DFT results

According to HSE06 on r2SCAN geometries, an O atom (bonded to 1 Ga and 3 Zn; 3.95 Å from the defect) at interstitial H (charge +1; as a hydroxyl; nearest metals Zn at 2.2 Å, Ga at 2.5 Å, Zn at 2.5 Å, Zn at 2.9 Å and Ga at 3.0 Å) in amorphous gallium zinc oxide with an atomic Ga:Zn ratio of 1:2 (remark: such values missed their lab check; a learned potential made the glass) has a ¹⁷O NMR quadrupolar coupling parameter C_Q of -3.72 MHz.
According to HSE06 on r2SCAN geometries, an O atom (bonded to 3 Ga; 3.64 Å from the defect) at interstitial H (charge -1; as a hydroxyl; nearest metals Ga at 2.2 Å, Ga at 2.3 Å, In at 2.7 Å, Ga at 3.3 Å and Ga at 3.6 Å) in amorphous In-Ga oxide (In:Ga = 1:5) (remark: such values missed their lab check; a learned potential made the glass; the structure isn't a minimum in HSE06; it may ionize in a larger cell; metals trap two of the electrons, and in HSE06 such forms are almost never as stable as charge +1) has a ¹⁷O NMR quadrupolar coupling parameter C_Q of 6.14 MHz.
According to r²SCAN, an O atom (bonded to 3 Ga; 2.09 Å from the defect) at an O vacancy holding one H (charge -1; as H on metal; the missing O was bonded to 3 Ga; nearest metals Ga at 1.4 Å, Ga at 1.7 Å, Ga at 2.1 Å, Ga at 3.1 Å and Ga at 3.5 Å) in amorphous form of Ga2O3 (remark: such values missed their lab check; a learned potential made the glass; metals trap two of the electrons) has a ¹⁷O NMR quadrupolar coupling parameter C_Q of 4.55 MHz and an EFG tensor asymmetry of 0.88.
According to HSE06 on r2SCAN geometries, an O atom (bonded to 3 In; 2.94 Å from the defect) at an O vacancy with one H 3.9 Å away (charge +1; as H on metal; the missing O was bonded to 1 In and 3 Zn; the metals nearest to the vacant site are Zn at 2.0 Å, Zn at 2.1 Å, Zn at 2.4 Å, In at 2.5 Å and In at 3.0 Å) in amorphous In-Ga-Zn oxide (In:Ga:Zn = 3:1:1) (remark: such values missed their lab check; a learned potential made the glass) has a ¹⁷O NMR quadrupolar coupling parameter C_Q of 5.30 MHz.
At the r²SCAN level, an O atom (bonded to 1 In, 1 Ga and 1 Zn; 3.37 Å from the defect) at interstitial H (charge +1; as a hydroxyl; nearest metals Zn at 2.3 Å, Zn at 2.4 Å, Zn at 2.8 Å, Zn at 2.9 Å and In at 2.9 Å) in amorphous In-Ga-Zn oxide (In:Ga:Zn = 1:3:6) (remark: such values missed their lab check; a learned potential made the glass) shows a ¹⁷O NMR quadrupolar coupling parameter C_Q of 3.40 MHz and an EFG tensor asymmetry of 0.47.
According to r²SCAN, an O atom (bonded to 3 In; 2.82 Å from the defect) at an O vacancy holding one H (charge -1; as H on metal; the missing O was bonded to 2 In, 1 Ga and 1 Zn; nearest metals In at 2.1 Å, Zn at 2.1 Å, Ga at 2.3 Å, In at 2.9 Å and Ga at 3.4 Å) in amorphous In-Ga-Zn oxide (In:Ga:Zn = 2:3:1) (remark: such values missed their lab check; a learned potential made the glass; it may ionize in a larger cell; metals trap two of the electrons, and in HSE06 such forms are almost never as stable as charge +1) has a ¹⁷O NMR quadrupolar coupling parameter C_Q of 5.57 MHz and an EFG tensor asymmetry of 0.26.
According to r2SCAN with semicore states, an O atom (bonded to 1 In, 1 Ga and 2 Zn at 1.89 to 2.20 Å) in In-Ga-Zn oxide (amorphous, 5:1:6 metal atomic ratio) (quenched sample no. 7, free of defects) (remark: such values missed their lab check; a learned potential made the glass) has a ¹⁷O NMR quadrupolar coupling parameter C_Q of -1.94 MHz.
At the r²SCAN level, an O atom (bonded to 3 In and 1 Zn; 3.42 Å from the defect) at interstitial H (charge -1; as a hydroxyl; nearest metals Zn at 2.2 Å, In at 2.3 Å, In at 2.4 Å, In at 2.6 Å and Zn at 2.7 Å) in amorphous indium zinc oxide with an atomic In:Zn ratio of 2:1 (remark: such values missed their lab check; a learned potential made the glass; it may ionize in a larger cell; metals trap two of the electrons, and in HSE06 such forms are almost never as stable as charge +1; includes a lasting rearrangement of the glass) shows a ¹⁷O NMR quadrupolar coupling parameter C_Q of 2.40 MHz and an EFG tensor asymmetry of 0.73.
According to LAK on r2SCAN geometries, an O atom (bonded to 4 In; 3.48 Å from the defect) at interstitial H (charge +1; as a hydroxyl; nearest metals In at 2.6 Å, In at 2.6 Å, In at 2.6 Å, In at 2.7 Å and In at 2.8 Å) in amorphous In2O3 (remark: such values missed their lab check; a learned potential made the glass) has a ¹⁷O NMR quadrupolar coupling parameter C_Q of 2.98 MHz.
According to LAK on r2SCAN geometries, an O atom (neighbours Ga at 1.89 Å (which has 4 O), Zn at 1.96 Å (4 O), Zn at 2.07 Å (4 O), In at 2.38 Å (3 O); 3.18 Å from the defect) at an O vacancy (charge 0; the missing O was bonded to 2 In and 2 Zn; nearest metals In at 1.6 Å, Zn at 1.8 Å, In at 2.3 Å, Zn at 2.5 Å and Zn at 3.4 Å) in In-Ga-Zn oxide (amorphous, 2:1:3 metal atomic ratio) (remark: such values missed their lab check; a learned potential made the glass; the sign means little, as η is near 1) has a ¹⁷O NMR quadrupolar coupling parameter C_Q of -1.67 MHz and an EFG tensor asymmetry of 0.90.
At the LAK on r2SCAN geometries level, an O atom (bonded to 3 In and 1 Zn; 2.58 Å from the defect) at an O vacancy (charge +2; the missing O was bonded to 4 In; nearest metals In at 2.1 Å, In at 2.2 Å, In at 2.5 Å, In at 2.6 Å and Zn at 3.4 Å) in In-Ga-Zn oxide (amorphous, 10:1:1 metal atomic ratio) (remark: such values missed their lab check; a learned potential made the glass; the sign means little, as η is near 1) shows a ¹⁷O NMR quadrupolar coupling parameter C_Q of -2.44 MHz.
At the HSE06 on r2SCAN geometries level, an O atom (bonded to 3 Ga and 1 Zn; to 2 Ga and 1 Zn without the defect; 3.43 Å from the defect) at interstitial H (charge -1; as a hydroxyl; nearest metals Ga at 2.4 Å, Ga at 2.4 Å, Ga at 2.6 Å, Ga at 2.9 Å and Ga at 3.0 Å) in amorphous gallium zinc oxide with an atomic Ga:Zn ratio of 2:1 (remark: such values missed their lab check; a learned potential made the glass; metals trap two of the electrons; includes a lasting rearrangement of the glass; the sign means little, as η is near 1) shows a ¹⁷O NMR quadrupolar coupling parameter C_Q of -3.28 MHz.
According to HSE06 on r2SCAN geometries, an O atom (bonded to 1 In and 3 Ga; 3.00 Å from the defect) at interstitial H (charge +1; as a hydroxyl; nearest metals Ga at 2.4 Å, In at 2.8 Å, Ga at 2.8 Å, In at 3.0 Å and Ga at 3.1 Å) in amorphous In-Ga oxide (In:Ga = 1:2) (remark: such values missed their lab check; a learned potential made the glass) has a ¹⁷O NMR quadrupolar coupling parameter C_Q of 3.26 MHz.
According to r²SCAN, an O atom (bonded to 4 Zn; 3.84 Å from the defect) at interstitial H (charge +1; as a hydroxyl; nearest metals Zn at 2.2 Å, Zn at 2.4 Å, Zn at 2.6 Å, Zn at 2.7 Å and In at 2.8 Å) in amorphous In-Zn oxide (In:Zn = 1:5) (remark: such values missed their lab check; a learned potential made the glass) has a ¹⁷O NMR quadrupolar coupling parameter C_Q of -3.09 MHz and an EFG tensor asymmetry of 0.76.
According to HSE06 on r2SCAN geometries, an O atom (bonded to 1 In and 2 Ga; to 1 In and 3 Ga without the defect; 2.86 Å from the defect) at an O vacancy holding one H (charge +1; as H on metal; the missing O was bonded to 1 In, 1 Ga and 1 Zn; nearest metals Ga at 1.9 Å, In at 2.2 Å, Zn at 2.2 Å, Ga at 3.4 Å and Ga at 3.6 Å) in In-Ga-Zn oxide (amorphous, 1:4:1 metal atomic ratio) (remark: such values missed their lab check; a learned potential made the glass) has a ¹⁷O NMR quadrupolar coupling parameter C_Q of 3.45 MHz.
At the HSE06 on r2SCAN geometries level, an O atom (bonded to 2 In and 1 Ga; 2.73 Å from the defect) at an O vacancy with one H 3.5 Å away (charge -1; as H on metal; the missing O was bonded to 2 In and 1 Ga; the metals nearest to the vacant site are In at 1.7 Å, In at 1.8 Å, In at 2.1 Å, In at 3.0 Å and In at 3.6 Å) in In-Ga-Zn oxide (amorphous, 4:1:1 metal atomic ratio) (remark: such values missed their lab check; a learned potential made the glass; it may ionize in a larger cell; metals trap two of the electrons, and in HSE06 such forms are almost never as stable as charge +1) shows a ¹⁷O NMR quadrupolar coupling parameter C_Q of -3.78 MHz.
According to LAK on r2SCAN geometries, an O atom (bonded to 3 Ga; 2.81 Å from the defect) at an O vacancy (charge 0; the missing O was bonded to 2 Ga and 1 Zn; nearest metals Zn at 1.6 Å, Ga at 1.7 Å, Ga at 1.7 Å, Ga at 3.2 Å and Ga at 3.7 Å) in amorphous Ga-Zn oxide (Ga:Zn = 5:1) (remark: such values missed their lab check; a learned potential made the glass) has a ¹⁷O NMR quadrupolar coupling parameter C_Q of 4.42 MHz.
According to r²SCAN, an O atom (neighbours Zn at 2.10 Å (which has 4 O), In at 2.19 Å (5 O), Zn at 2.21 Å (5 O), In at 2.30 Å (6 O); 2.35 Å from the defect) at an O vacancy (charge +2; the missing O was bonded to 2 In and 2 Zn; nearest metals Zn at 2.1 Å, In at 2.3 Å, Zn at 2.5 Å, In at 3.0 Å and In at 3.6 Å) in amorphous indium zinc oxide with an atomic In:Zn ratio of 1:1 (remark: such values missed their lab check; a learned potential made the glass; includes a lasting rearrangement of the glass) has a ¹⁷O NMR quadrupolar coupling parameter C_Q of 2.46 MHz and an EFG tensor asymmetry of 0.64.
According to LAK on r2SCAN geometries, an O atom (bonded to 1 In and 2 Zn; 2.73 Å from the defect) at an O vacancy holding two H (charge 0; as two H on metals; the missing O was bonded to 2 In and 2 Zn; nearest metals Zn at 1.9 Å, In at 2.4 Å, Zn at 2.6 Å, In at 2.8 Å and Zn at 3.0 Å) in amorphous indium zinc oxide with an atomic In:Zn ratio of 1:2 (remark: such values missed their lab check; a learned potential made the glass) has a ¹⁷O NMR quadrupolar coupling parameter C_Q of 3.29 MHz.
At the r2SCAN with semicore states level, an O atom (bonded to 4 Zn at 1.96 to 2.06 Å) (the lower in coupling of 2 such) in amorphous gallium zinc oxide with an atomic Ga:Zn ratio of 1:5 (quenched sample no. 5, free of defects) (remark: such values missed their lab check; a learned potential made the glass) shows a ¹⁷O NMR quadrupolar coupling parameter C_Q of 2.14 MHz.
According to r2SCAN with semicore states, an O atom (bonded to 1 Ga and 3 Zn at 1.84 to 2.28 Å) in amorphous gallium zinc oxide with an atomic Ga:Zn ratio of 1:1 (quenched sample no. 4, free of defects) (remark: such values missed their lab check; a learned potential made the glass) has a ¹⁷O NMR quadrupolar coupling parameter C_Q of -3.31 MHz.
At the HSE06 on r2SCAN geometries level, an O atom (bonded to 1 In and 2 Ga; 2.88 Å from the defect) at an O vacancy (charge +2; the missing O was bonded to 2 In and 1 Ga; nearest metals Ga at 2.0 Å, In at 2.3 Å, In at 2.5 Å, Ga at 2.7 Å and In at 3.0 Å) in amorphous indium gallium oxide with an atomic In:Ga ratio of 2:1 (remark: such values missed their lab check; a learned potential made the glass) shows a ¹⁷O NMR quadrupolar coupling parameter C_Q of 4.92 MHz.
At the r²SCAN level, an O atom (bonded to 3 In; 3.38 Å from the defect) at an O vacancy (charge +2; the missing O was bonded to 2 In and 2 Zn; nearest metals Zn at 2.3 Å, In at 2.4 Å, In at 2.4 Å, Zn at 2.7 Å and In at 3.8 Å) in amorphous In-Zn oxide (In:Zn = 5:1) (remark: such values missed their lab check; a learned potential made the glass) shows a ¹⁷O NMR quadrupolar coupling parameter C_Q of 5.33 MHz and an EFG tensor asymmetry of 0.49.
According to HSE06 on r2SCAN geometries, an O atom (bonded to 2 In and 1 Ga; 2.95 Å from the defect) at an O vacancy (charge +2; the missing O was bonded to 3 In and 1 Ga; nearest metals In at 2.3 Å, Ga at 2.4 Å, In at 2.6 Å, In at 2.8 Å and In at 3.8 Å) in amorphous In-Ga oxide (In:Ga = 1:1) (remark: such values missed their lab check; a learned potential made the glass) has a ¹⁷O NMR quadrupolar coupling parameter C_Q of 5.80 MHz.
According to HSE06 on r2SCAN geometries, an O atom (bonded to 1 In, 1 Ga and 1 Zn; 3.98 Å from the defect) at an O vacancy holding two H (charge 0; as two H on metals; the missing O was bonded to 2 In, 1 Ga and 1 Zn; nearest metals Zn at 1.7 Å, Ga at 2.0 Å, In at 2.8 Å, In at 2.8 Å and In at 3.2 Å) in amorphous In-Ga-Zn oxide (In:Ga:Zn = 3:2:1) (remark: such values missed their lab check; a learned potential made the glass; includes a lasting rearrangement of the glass) has a ¹⁷O NMR quadrupolar coupling parameter C_Q of 5.67 MHz.
At the LAK on r2SCAN geometries level, an O atom (bonded to 3 In; 2.42 Å from the defect) at two interstitial H from a split H2 (charge 0; as one H on metal and a hydroxyl; the metals nearest to either H are Zn at 1.9 Å, In at 1.9 Å, Ga at 2.4 Å, In at 2.5 Å and Zn at 3.2 Å) in low-density non-crystalline InGaZnO4 (mass density 4.75 g/cm³) (remark: such values missed their lab check; a learned potential made the glass) shows a ¹⁷O NMR quadrupolar coupling parameter C_Q of 5.18 MHz.
At the LAK on r2SCAN geometries level, an O atom (bonded to 2 In and 1 Ga at 1.82 to 2.19 Å) in In-Ga-Zn oxide (amorphous, 5:1:3 metal atomic ratio) (quenched sample no. 5, free of defects) (remark: such values missed their lab check; a learned potential made the glass) shows a ¹⁷O NMR quadrupolar coupling parameter C_Q of 2.61 MHz.
According to LAK on r2SCAN geometries, an O atom (bonded to 2 Ga and 1 Zn; 3.45 Å from the defect) at an O vacancy holding two H (charge 0; as two H on metals; the missing O was bonded to 2 Ga and 1 Zn; nearest metals Ga at 1.7 Å, Zn at 2.6 Å, Ga at 2.6 Å, Ga at 3.1 Å and Ga at 3.1 Å) in In-Ga-Zn oxide (amorphous, 1:2:1 metal atomic ratio) (remark: such values missed their lab check; a learned potential made the glass; includes a lasting rearrangement of the glass) has a ¹⁷O NMR quadrupolar coupling parameter C_Q of 5.17 MHz.
At the r²SCAN level, an O atom (bonded to 4 In; 2.51 Å from the defect) at interstitial H (charge -1; as H on metal; nearest metals In at 1.8 Å, In at 1.9 Å, In at 3.0 Å, In at 3.1 Å and In at 3.1 Å) in amorphous indium gallium oxide with an atomic In:Ga ratio of 3:1 (remark: such values missed their lab check; a learned potential made the glass; usually not the lowest form at this charge) shows a ¹⁷O NMR quadrupolar coupling parameter C_Q of 1.96 MHz and an EFG tensor asymmetry of 0.39.